Calculated properties

[vdW-DF2] orthorhombic sulfur (Cmcm), at a pressure of 4.5 GPa: CBM effective mass = 0.52 m0
[DFT-LDA] C12H10P2Te2 (P1), at 2 GPa: CBM effective mass = 2.20 m0
[GLLB-SC] PbZnS2 (P3m1), at 2 GPa: CBM effective mass = 0.47 m0
[r²SCAN+D3(BJ)] monoclinic C6Cl2N2S4 (P21/c), (001) biaxial strain, ε = +2.4%: CBM effective mass = 1.64 m0
[GGA-PBEsol] rhombohedral La6MoO12 (R-3) (remark: doubtful): CBM effective mass = 4.88 m0
[HSE] hexagonal molybdenum ditelluride (P-6m2), at a pressure of 2 GPa: CBM effective mass = 0.47 m0
[r²SCAN+D3(BJ)] hexagonal indium monosulfide (P63/mmc): CBM effective mass = 0.18 m0 [experiment: InS (orthorhombic, Pnnm): electron mass 0.4 m_e]
[r²SCAN] Pb3SnHf2O9 (P4/mmm), at 1.5 GPa (remark: doubtful): CBM effective mass = 0.30 m0
[r²SCAN+D3(BJ)] C28H24N2O4S4 (P-1): CBM effective mass = 2.21 m0
[MVS] cubic potassium niobate, at a pressure of 8 GPa: CBM effective mass = 0.41 m0
[r²SCAN+D3(BJ)] monoclinic C8H10 (P21/c), at a pressure of 2 GPa: CBM effective mass = 1.77 m0
[r²SCAN] monoclinic Mg3In2P4 (C2/c), at a pressure of 6 GPa: CBM effective mass = 0.37 m0
[mTASK] AsFI2 (Cm): CBM effective mass = 0.60 m0
[rSCAN] monoclinic silicon (C2/m): CBM effective mass = 0.29 m0 [experiment: Si (phase not stated): electron mass 0.19 m_e (light electrons (smaller of two masses))]
[DFT-LDA] hexagonal nitrogen (P63/mmc), at a pressure of 0.5 GPa: CBM effective mass = 1.42 m0
[DFT-LDA] trigonal BaSn2Te3 (P-3m1), P3m1 ordered phase, 33% dissimilar pairs: CBM effective mass = 0.21 m0